DFT results

Task: estimate the r²SCAN result for a PdAs2 contact on β-Ga2O3(-201).
Answer: γ_int 1.66 J/m^2

Q: What does r²SCAN give for an Ir2P contact on Si(111)?
A: The γ_int is -0.34 J/m^2.

Task: estimate the r²SCAN result for a CrB contact on Si(110).
Answer: γ_int 1.60 J/m^2

Q: What does r²SCAN give for a PtAl2 contact on AlGaN2(0001)?
A: The γ_int is 1.28 J/m^2.

Q: What does r²SCAN give for a ZrGe contact on Ge(100)?
A: The γ_int is 1.41 J/m^2.

Task: estimate the r²SCAN result for an Er3Si5 contact on Si(110), with interfacial C.
Answer: γ_int 0.67 J/m^2

Task: estimate the r²SCAN result for LaCu2 on InGaP2(001).
Answer: γ_int -1.70 J/m^2

Q: What does r²SCAN give for VPd2 on GaN(000-1)?
A: The γ_int is 0.94 J/m^2.

Q: What does r²SCAN give for a PdIn contact on Ga2AsP(001)?
A: The γ_int is 0.87 J/m^2.

Q: What does r²SCAN give for a Pt contact on Ga2AsSb(001)?
A: The γ_int is -0.98 J/m^2.

Task: estimate the r²SCAN result for a LaSn3 contact on GaN(0001).
Answer: γ_int 0.69 J/m^2

Q: What does r²SCAN give for a Lu5Si3 contact on InAs(100)?
A: The γ_int is -1.08 J/m^2.